compound  symmetry  system  theory  remark  substitution energy [eV]
monoclinic MgLaNi2As2  C2/m  Pb incorporated on the Mg sublattice, substituted fraction x = 1/4  r²SCAN  -  2.5
tetragonal MgSc2Ni  P4/mmm  Ag incorporated on the Mg sublattice, substituted fraction x = 1/8  GAM  doubtful: it includes the strain energy of another functional's geometry  -0.2